We ran ωB97M-V//r2SCAN+rVV10 on the etch step (*Si)3SiF + HF(g) + NH3(g) → (*Si)2SiF2 + *SiH + NH3(g) (HF breaking the Si-Si back bond, with NH3 as the proton's relay) on Si(111):H with one H per top Si (1.15 nm^2 surface supercell) (remark: r2SCAN+rVV10 missed its lab check on barriers; a higher saddle may lie on the way; the saddle covers only a later part of the step; the saddle covers only part of the step) and found that its reverse barrier (from the adsorbed products) is 1.64 eV.
We ran r²SCAN on ordered In-for-Ga substitution (1 per 2 Ga sites) in gallium nitride in P6₃mc, hexagonal (hexagonal wurtzite, P3m1-symmetric GaInN₂ cell with no net charge, containing pure In (0001) atomic layers, stretched along [0001], free of lateral and shear stress) and found that its strain energy (at 1% tensile strain) is 1.1 meV/atom, its strain energy (at 2.5% tensile strain) is 7.0 meV/atom, its strain energy (at 5% tensile strain) is 28.1 meV/atom, its strain energy (at 7.5% tensile strain) is 62.3 meV/atom, its strain energy (at 10% tensile strain) is 108.0 meV/atom and its strain energy (at 12.5% tensile strain) is 162.5 meV/atom.
We ran harmonic transition-state theory on optB88-vdW//rev-vdW-DF2 on amidinate ligand loss from adsorbed Al(iPr-amd)Cl₂ to give AlCl₂* and iPr-amd* on the mixed Al–Co termination of CoAl(110) (iPr-amd: N,N'-diisopropylacetamidinate) (remark: the same calculation in rev-vdW-DF2 missed its lab check on barriers; the program warned about an electronic state) and found that its log10 of the forward rate constant in s⁻¹ (200 °C) is 12.1, its log10 of the forward rate constant in s⁻¹ (300 °C) is 12.2 and its log10 of the forward rate constant in s⁻¹ (400 °C) is 12.3.
When *CH₃ → *CH₂ + *H on C54-TiSi₂(111) (Si-terminated) is calculated with harmonic transition-state theory on RPBE//rev-vdW-DF2, the log10 of the forward rate constant in s⁻¹ (200 °C) is 3.7, the log10 of the forward rate constant in s⁻¹ (300 °C) is 5.2, the log10 of the forward rate constant in s⁻¹ (400 °C) is 6.3 and the log10 of the backward rate constant in s⁻¹ (300 °C, per site at unit coverages) is 9.8.
We ran PBE0-D3(BJ) on the gas-phase reaction WF6(OMe2) → WF6 + Me2O (remark: this method missed its lab check; a ligand is only loosely held) and found that its bond dissociation enthalpy at 298 K is 7.5 kJ/mol and its reaction entropy at 298 K and 1 bar is 112 J/(mol K).
When an O atom (neighbours Zn at 1.99 Å (which has 4 O), In at 2.14 Å (5 O), In at 2.30 Å (5 O), In at 2.39 Å (4 O); 2.97 Å from the defect) at an O vacancy (charge 0; the missing O was bonded to 3 In and 1 Zn; nearest metals Zn at 1.5 Å, In at 2.0 Å, In at 2.4 Å, In at 2.7 Å and In at 3.4 Å) in amorphous mixed oxide of indium, gallium and zinc in the atomic proportions 3:1:2 (convolved with a 1 eV broadening function, energies calibrated on the observed peak of ZnO) is calculated with LAK with a full core hole on r2SCAN geometries (remark: not checked against measurements; a learned potential made the glass; includes a lasting rearrangement of the glass), the peak cross-section of the O K-edge absorption (the only peak) is 0.85 Mb.
When Zr-N bond breaking by aqueous H₃PO₄ etchant on surface-oxidized Zr nitride (surface cluster model Zr(OH)₃-NH₂) (1 M etchant, 3 more waters treated explicitly, bond from the metal to the incoming group forms first) is calculated with r2SCAN-D4/SMD//B3LYP-D4 (remark: this method missed its lab check; the metal has fewer neighbors than in many solids, so may react far more easily than its film; the metal may hold too few waters; ωB97M-V's barriers on metals are below measured ones), the Gibbs energy barrier at 25 °C (largest rise from the reactants or any minimum reached first) is 43.4 kJ/mol and the log10 of the Eyring rate per bond in s⁻¹ (25 °C, 1 mol/L of etchant) is 5.2.
When the aqueous equilibrium [InCl4(H2O)2]⁻ + Cl⁻ ⇌ [InCl5(H2O)]²⁻ + H2O is calculated with ωB97M-V/SMD//B3LYP-D4 with no outer waters (remark: this method missed its lab check; the method's mean absolute error on like measurements is 8.1 log units), the log10 of the binding constant at 25 °C is 2.3 and the standard Gibbs energy of reaction at 25 °C is -13.3 kJ/mol.
We ran r2SCAN+rVV10 on Si-doped t-ZrO₂ (P42/nmc) at 6.25% of cation sites, with dopants filling successive neighbouring cation planes perpendicular to the polar-phase c axis (supercell of Zr₃₀Si₂O₆₄, σ_ij = 0 for all components) and found that its mean Born effective charge of Si is 3.85 e, its mean Born effective charge of Zr is 5.42 e and its mean Born effective charge of O is -2.66 e.
When an O atom (bonded to 4 In; 2.99 Å from the defect) at an O vacancy (charge 0; the missing O was bonded to 3 In and 1 Zn; nearest metals Zn at 1.9 Å, In at 2.0 Å, In at 2.1 Å, In at 2.3 Å and In at 3.7 Å) in amorphous mixed oxide of indium, gallium and zinc in the atomic proportions 4:1:1 is calculated with LAK on r2SCAN geometries (remark: such values missed their lab check; a learned potential made the glass; it may ionize in a larger cell), the quadrupole coupling C_Q of ¹⁷O is 1.45 MHz.
When MoCl5 adsorbed on a full inhibitor layer of ethanol (bound by EtOH + OH* → C2H5O* + H2O; 4.7 per nm²) on amorphous Ta₂O₅ with 4.7 OH/nm² (simulation cell cross-section 1.27 nm²) is calculated with r2SCAN+rVV10 (remark: it binds more strongly between the inhibitors; one patch of a glass that a learned potential made; the slab has a lower form), the shortest distance from the molecule's Cl to an inhibitor's H is 2.66 Å, the height of the precursor's Mo above the undisturbed layer's top heavy atom is 1.5 Å and the net Bader charge of the adsorbed molecule is -0.09 e.
When the reaction HCl(g) → Cl(surface) + 1/2 H2(g) on initially unpassivated copper (110) surface with chlorine adsorbed to an areal density of 16.7 atoms/nm² (0.72 nm^2 surface supercell) is calculated with RPBE//r2SCAN+rVV10 (remark: r2SCAN+rVV10 missed its lab check; a rebuilt layer, which a real surface needn't reach), the mean reaction energy (from zero up to this coverage) is -0.21 eV.
When tetragonal (P42/nmc) ZrO2 with Ti on 3.12% of the cation sites (stress-free, one quasi-random Zr31TiO64 cell) is calculated with r²SCAN (remark: not checked against measurements), the shortest edge of the pseudocubic cell is 5.087 Å, the middle edge of the pseudocubic cell is 5.087 Å and the longest edge of the pseudocubic cell is 5.225 Å.
When N-substituted TaSi₂(101̄2) (Si-terminated, one Si → N, site depth 0.4 Å) (N moves off-site on relaxation) is calculated with rev-vdW-DF2, the height of N above the clean surface's top atoms is -0.19 Å, the displacement of N from the lattice site is 1.55 Å, the distance from N to the nearest Ta is 1.93 Å, the Bader charge of N is -1.16 e and the largest displacement of a host atom is 0.20 Å.
When the dissociation of adsorbed HCOOH into adsorbed HCOO and H on CO-precovered Rh(111) (9.9 CO per nm²) (cell cross-section 1.01 nm^2) is calculated with rev-vdW-DF2 (remark: not checked against measurements), the reaction energy (each species adsorbed separately) is 0.35 eV.
When a slab model of the orthorhombic Pca21 HfO₂ (101) surface (free-standing, 8 cation layers) (ε_biaxial = -3%, bare slab, polar axis ∥ [001], +/− faces defined by as-cut P) is calculated with r2SCAN+rVV10 (remark: not checked against measurements; the film left that phase as it relaxed, and what it became depends on the search), the spacing between cation layers 1 and 2 (counted from the polarization's positive face) is 1.850 Å, the spacing between cation layers 2 and 3 (counted from the polarization's positive face) is 2.013 Å, the spacing between cation layers 3 and 4 (counted from the polarization's positive face) is 2.020 Å, the spacing between cation layers 4 and 5 (counted from the polarization's positive face) is 1.975 Å, the spacing between cation layers 5 and 6 (counted from the polarization's positive face) is 2.020 Å and the spacing between cation layers 6 and 7 (counted from the polarization's positive face) is 2.014 Å.
We ran PBEsol ΔSCF on HSE06 geometries on a Hf atom (bonded to 5 O at 2.01 to 2.26 Å; 2.0 Å from the defect's centre; 2.1 Å into the amorphous HfO2 from the interface) at an O vacancy (charge +1; spin moment 1 μB; 3.1 Å into the amorphous HfO2 from the interface) in a stack of amorphous HfO₂ film on amorphous Al₂O₃ (remark: atoms' shifts narrowly missed their lab check; one small model of the interface; the mean of any spin-split line; the frozen core made Hf's shifts 21% too large in test molecules) and found that its core-level Hf 4f binding-energy shift (relative to the same atom without the defect) is 0.31 eV.
We ran PBEsol ΔSCF on r2SCAN+rVV10 geometries on an Al atom (bonded to F and 2 C) of gaseous fluorodimethylaluminium (AlMe2F) (isolated molecule) (remark: its lab check passed, but lacked some of these elements) and found that its core-level Al 2p3/2 binding-energy shift (relative to Al bonded to 3 Cl in gaseous AlCl3) is -2.01 eV.
We ran r²SCAN on an In atom (bonded to 7 O; to 6 O without the defect; 2.63 Å from the defect) at interstitial H (charge -1; as a hydroxyl; nearest metals Ga at 2.5 Å, Ga at 2.6 Å, Ga at 2.6 Å, Ga at 2.6 Å and In at 2.6 Å) in amorphous In-Ga-Zn oxide (In:Ga:Zn = 1:2:1) (remark: not checked against measurements; a learned potential made the glass; metals trap two of the electrons, and in HSE06 such forms are almost never as stable as charge +1; without the cell's charged background, about 0.2 eV higher per unit of positive charge; with the core hole its sign may differ) and found that its initial-state In 1s binding-energy shift (relative to its element's mean in the defect-free film) is 0.06 eV and its initial-state In 1s binding-energy shift (relative to the same atom without the defect) is -0.06 eV.
We ran r²SCAN on interstitial Ti in Ni2Al3 in P-3m1 and found that its relaxation volume (180-site supercell) is 9.7 Å³, its distance from the defect atom to the nearest Al atom is 2.60 Å and its Bader charge of the Ti defect atom is 1.07 e.
We ran r2SCAN-D4/SMD//B3LYP-D4 on the aqueous cleavage of the Si-H bond of SiH(SiH3)2-H (a cluster model of silicon) by HF (3 further explicit waters, etchant at 1 mol/L, associative path) (remark: this method missed its lab check) and found that its Gibbs energy barrier at 25 °C (largest rise from the reactants or any minimum reached first) is 81.2 kJ/mol and its log10 of the Eyring rate per bond in s⁻¹ (25 °C, 1 mol/L of etchant) is -1.4.
We ran ωB97X-D3(BJ) on the product complex of the gas-phase ligand exchange TiCpCl3 + BH3 → TiHCpCl2 + BH2Cl (calculated as a singlet) and found that its entropy at 298 K and 1 bar relative to the separated reactants is -173.7 J/(mol K), its Ti-B distance (additional bond between the two reactants) is 2.33 Å, its Ti-B Mayer bond order (additional bond between the two reactants) is 0.47, its Ti-H distance (additional bond between the two reactants) is 1.85 Å, its Ti-H Mayer bond order (additional bond between the two reactants) is 0.36 and its total Hirshfeld charge on the first reactant's atoms is 0.13 e.
When sulfur impurity at the CSL Σ5 (210)[001] symmetric tilt boundary in fcc silver (solute replacing Ag at 2.5 Å from the GB plane, coverage of 1 atom per 0.75 nm²) is calculated with r²SCAN (remark: this method missed its lab check), the segregation energy from a substitutional site in bulk Ag (negative if bound) is -0.42 eV.
When the gas-phase ion-pair formation e⁻ + OtBu → tBu⁺ + O⁻ + e⁻ (parent molecule: tert-butoxyl radical) is calculated with B2GP-PLYP-D3(BJ)//ωB97X-D3(BJ) (remark: not checked against measurements), the thermochemical threshold energy at 0 K is 9.13 eV.
When the reaction Ru(CH2CHCHCH2)(PhEt)(g) + 8 H2O(g) → Ru(s) + PhEt(g) + 4 CO2(g) + 11 H2(g) (PhEt: ethylbenzene) is calculated with rev-vdW-DF2 (remark: this method missed its lab check, putting depositions too far uphill), the electronic reaction energy is 2.35 eV, the reaction free energy with each gas at 1 bar (200 °C) is -3.30 eV, the reaction free energy with each gas at 1 bar (300 °C) is -4.08 eV and the reaction free energy with each gas at 1 bar (400 °C) is -4.89 eV.
We ran r2SCAN ΔSCF on r2SCAN+rVV10 geometries on a surface Ir atom (bonded to H and 9 Ir; 0.1 Å above the adsorbate-free surface's top heavy atom) beside reacted Ru(EtCp)2 (split into C14H17Ru (on Ir) and H (on Ir)) on pristine iridium (111) substrate (at a coverage of 0.98/nm²) (remark: its lab check passed, but had no case like this; other products may be lower) and found that its core-level Ir 4f7/2 binding energy (from the Fermi level, calibrated to one measured line) is 60.63 eV, its core-level Ir 4f7/2 binding-energy shift (relative to the substrate's own line) is -0.18 eV, its initial-state part of the Ir 4f7/2 shift (relative to the substrate's own line) is -0.38 eV and its final-state (screening) part of the Ir 4f7/2 shift (relative to the substrate's own line) is 0.20 eV.
When the gas-phase reaction SiCl(CH3)3 + cyclo[NHSiH2NHSiH2] → Si(CH3)3(cyclo[NSiH2NHSiH2]) + HCl (second reactant: a molecular model of a silazane ring of two Si; surface modeled: silicon nitride) is calculated with CCSD(T)//ωB97X-D3(BJ) (remark: not checked against measurements; a structure keeps a stray imaginary mode), the reaction enthalpy at 298 K is 23.2 kJ/mol.
We ran LAK on r2SCAN geometries on an O atom (bonded to 1 In, 1 Ga and 1 Zn; 2.91 Å from the defect) at interstitial H (charge -1; as H on metal; nearest metals Zn at 1.7 Å, Ga at 1.7 Å, Zn at 2.8 Å, Zn at 2.9 Å and Ga at 3.1 Å) in amorphous mixed oxide of indium, gallium and zinc in the atomic proportions 5:1:3 (remark: such values missed their lab check; a learned potential made the glass; usually not the lowest form at this charge; includes a lasting rearrangement of the glass) and found that its quadrupole coupling C_Q of ¹⁷O is 5.11 MHz.
When the gas-phase ion-pair formation e⁻ + MoCl(NCMe)2 → Mo(NCMe)2⁺ + Cl⁻ + e⁻ (NCMe: acetonitrile) is calculated with r2SCAN-D4//ωB97X-D3(BJ) (remark: not checked against measurements), the thermochemical threshold energy at 0 K is 4.85 eV.
When an Al atom (in C2H6Al; bonded to 2 C, and to 2 O of the surface) of reacted AlMe3 (split into C2H6Al (on O) and CH3 (on Mo)) on Mo(110)-(2×1) with 0.5 ML of O in threefold hollow sites (at a coverage of 0.89/nm²) is calculated with r2SCAN ΔSCF on r2SCAN+rVV10 geometries (remark: its lab check passed, but had no case like this; its calibration, in a metal, may not carry over; other products may be lower), the core-level Al 2p3/2 binding energy (from the Fermi level, calibrated to one measured line) is 73.18 eV.
When a Ga atom (with a share of the trapped electrons; neighbours O at 1.87, 1.91 and 1.96 Å; nearest metal Zn at 2.45 Å; 3.39 Å from the defect) at an O vacancy (charge 0; the missing O was bonded to 2 In and 1 Ga; nearest metals In at 2.4 Å, In at 2.5 Å, Ga at 3.1 Å, Ga at 3.4 Å and In at 3.5 Å) in a-InGaZnO₄ at a low density of 5.24 g/cm³ is calculated with r²SCAN (remark: a learned potential made the glass), the gain of s electrons in the atom's sphere (relative to the same atom without the defect) is 0.13.
When the fcc Ir(111) / L10 TiAl(101) junction (listed from the bottom up, matched at 4:2 surface cells, strained by up to 2.5%, close-packed rows parallel) is calculated with r²SCAN (remark: an idealized interface), the interlayer spacing (between the lower Ir and the upper TiAl) is 2.09 Å, the shortest Ir-Al distance (between the lower Ir and the upper TiAl) is 2.57 Å and the shortest Ir-Ti distance (between the lower Ir and the upper TiAl) is 2.63 Å.